TaPt2Cu in Pmmn by r²SCAN => N(EF) 0.36 per eV per atom
Y2AuO2 in I4/mmm by r²SCAN => real part of the dielectric function at 633 nm 0.79, imaginary part of the dielectric function at 633 nm 1.4
Ru₄NbHf₃ in Pmmm, no. 47 by r²SCAN => imaginary dielectric function ε2 (interband only) at 3 eV 21, imaginary dielectric function ε2 (interband only) at 5 eV 15
NbTi₄Te₈ in C2/m, no. 12 by r2SCAN+rVV10 => stiffness coefficient c44 29.3 GPa, stiffness coefficient c55 37.5 GPa, stiffness coefficient c66 43.7 GPa, stiffness coefficient c15 -6.7 GPa, stiffness coefficient c25 -3.2 GPa, stiffness coefficient c35 4.3 GPa
C₅H₅N₂NaO₄ in P1̄, no. 2 by r2SCAN+rVV10 shifted to the HSE06 gap => refractive index at 589 nm in a direction 27° from the a axis 1.47, index of refraction at 38° to the b-axis for a wavelength of 589 nm 1.96, refractive index (589 nm, 41° from c) 2.73
Cu₈Pd₃Y in P3m1, no. 156 by r²SCAN => L* (CIELAB colour) 82, CIELAB a* (+ red, − green) 1, CIE b* 7, C* (CIELAB color) 7
Ta₄AlTe₄Se₄ in F4̄3m, no. 216 by r2SCAN+rVV10 => d ln μ/d ln V of the magnetic moment μ 2.77, B 66.7 GPa
Ag5HgSbO6 in P-31c by r²SCAN => stiffness coefficient c11 141 GPa, stiffness coefficient c12 104 GPa, stiffness coefficient c13 82.6 GPa, stiffness coefficient c33 230 GPa, stiffness coefficient c44 11.3 GPa, stiffness coefficient c15 1.5 GPa
Ga₁₁PdLa in C2/m, no. 12 by r²SCAN => imaginary dielectric function ε2 (interband only) at 3 eV 15, imaginary dielectric function ε2 (interband only) at 5 eV 4.6
AuGdOSe in Cmme, no. 67 by r²SCAN => mean atomic volume 19 Å³ per atom
Sn₃InPt₄Ca₂ in P4̄m2, no. 115 by r²SCAN => real part of the dielectric function at 633 nm -8.0, imaginary part of the dielectric function at 633 nm 11
ZnCu₃Sr₄ in Pmm2, no. 25 by r²SCAN => hyperbolic window width 0.00 eV, mean imaginary part of the interband dielectric function from 800 to 2500 nm 30
Fe6AlSi in P4/mmm by r²SCAN => imaginary dielectric function ε2 (interband only) at 0.5 eV 44, imaginary dielectric function ε2 (interband only) at 0.75 eV 29, imaginary dielectric function ε2 (interband only) at 1 eV 22, imaginary dielectric function ε2 (interband only) at 1.25 eV 20, imaginary dielectric function ε2 (interband only) at 1.5 eV 19, imaginary dielectric function ε2 (interband only) at 2 eV 18
Ti₄SbN₂S in P6̄m2, no. 187 by r²SCAN => Ti 3d PDOS per atom integrated over occupied states 2.8, mean energy of the filled titanium 3d states measured from the Fermi level -2.81 eV, Sb 5s PDOS per atom integrated over occupied states 1.6, mean energy of the filled antimony 5s states measured from the Fermi level -10.21 eV, Sb 5p PDOS per atom integrated over occupied states 3.5, mean energy of the filled antimony 5p states measured from the Fermi level -3.86 eV
SnRbCsSe₃ in C2/m, no. 12 by HSE06 => theoretical E_gap 2.7 eV
BiCa₂F in P2₁/c, no. 14 by r2SCAN+rVV10 => m*_DOS (electrons) 0.78 m_e, effective density of states for electrons at T = 300 K 1.7e+19 per cm³, energy separation to the next conduction band 0.00 eV, mh* 0.57 m_e, valence-band density-of-states effective mass 1.3 m_e, 300 K effective density of valence-band states NV 3.9e+19 per cm³
Sc2Co3Ga5 in Ibam by r²SCAN => Sc 3d PDOS per atom integrated over occupied states 1.8, mean energy of the filled scandium 3d states measured from the Fermi level -2.03 eV, Co 3d PDOS per atom integrated over occupied states 8.0, mean energy of the filled cobalt 3d states measured from the Fermi level -1.68 eV, Ga 4s PDOS per atom integrated over occupied states 1.1, mean energy of the filled gallium 4s states measured from the Fermi level -6.73 eV
NiN₂Se₂ in C2/m, no. 12 by HSE06 => theoretical E_gap 0.5 eV
eta-Co₃Mo₃N by r²SCAN (remark: metallic, and in good metals electrons carry most of the heat) => K/μ 2.42, longitudinal sound velocity 6.47 km s⁻¹, transverse wave speed cT 3.34 km s⁻¹, mean sound velocity vm 3.74 km s⁻¹, ΘD 487 K, minimum lattice thermal conductivity κ_min 1.4 W m⁻¹ K⁻¹
barium iridium trioxide (BaIrO₃) in P6₃/mmc, no. 194 by r²SCAN => T_vis of a 10 nm film 95 %, hyperbolic window width 1.15 eV, mean imaginary part of the interband dielectric function from 800 to 2500 nm 0.14
TbCoC2 in Amm2 by r²SCAN => stiffness coefficient c11 238 GPa, stiffness coefficient c12 84.6 GPa, stiffness coefficient c13 103 GPa, stiffness coefficient c22 405 GPa, stiffness coefficient c23 174 GPa, stiffness coefficient c33 339 GPa
MgPTe3 in R-3 by r2SCAN+rVV10 => ΔE(VB1–VB2) 0.06 eV
MoBaF₇ in P2₁/c, no. 14 by r2SCAN+U => magnetic moment 0.1 Bohr magnetons per atom
BiLi₃S₃ in R3̄, no. 148 by r2SCAN shifted to the HSE06 gap+SOC => ordinary refractive index at 589 nm 3.01, refractive index for 589 nm light polarised parallel to the c-axis 3.03
CrMn6Al5 in Cmmm by r²SCAN => maximum ρλ over the transport axes 33.3 ×10⁻¹⁶ Ω m²
Au₃La₂Si₃ in Pmmn, no. 59 by r²SCAN => average volume of lanthanum atoms by Bader partitioning 21.7 Å³, average volume of gold atoms by Bader partitioning 23.9 Å³, average volume of silicon atoms by Bader partitioning 17.7 Å³
Al₃PtHf₃Si₂ in P6̄2m, no. 189 by r²SCAN => mean imaginary part of the interband dielectric function from 800 to 2500 nm 33
SnCdCs₂Br₆ in Fm3̄m, no. 225 by r2SCAN+rVV10 => m*_DOS (electrons) 0.65 m_e, effective density of states for electrons at T = 300 K 1.3e+19 per cm³, energy separation to the next conduction band 2.66 eV, mh* 0.53 m_e, valence-band density-of-states effective mass 2.0 m_e, 300 K effective density of valence-band states NV 7.3e+19 per cm³
GaZn₂Fe₆ in C2/m, no. 12 by r²SCAN => Fe-3d N(EF) per eV per Fe atom 0.55, Zn-3d N(EF) per eV per Zn atom 0.020, Ga-4s N(EF) per eV per Ga atom 0.049, Ga-4p N(EF) per eV per Ga atom 0.29
Er₂TbLi₃Se₆ in C2/m, no. 12 by HSE06 (remark: 4f levels left out) => theoretical E_gap 2.4 eV
Gd(SeO4)Cl in C2/m by r²SCAN => E_above_hull 0.0 meV atom⁻¹, crystal binding energy relative to isolated atoms 4.63 eV atom⁻¹, density 4.83 g/cm³
Al₂AuCu₅ in Pbam, no. 55 by r²SCAN => L* (CIELAB colour) 77, CIELAB a* (+ red, − green) 11, CIE b* 0.00, C* (CIELAB color) 11